First-principles data

ZrNb5N6 in R32, rhombohedral ((10-10) biaxial strain, ε = +1.5%) was studied in r2SCAN, where its E_strain equals 9.575 meV/atom and its average in-plane stress (σxx + σyy)/2 (tensile > 0) equals 9.332 GPa.

Within PET-MAD-S 1.6 (machine-learned potential), ScAuGa in P63mc (+1.6% biaxial strain in the (0001) plane, other dimensions held) is found to have an E_strain of 7.993 meV/atom and an average in-plane stress (σxx + σyy)/2 (tensile > 0) of 4.191 GPa.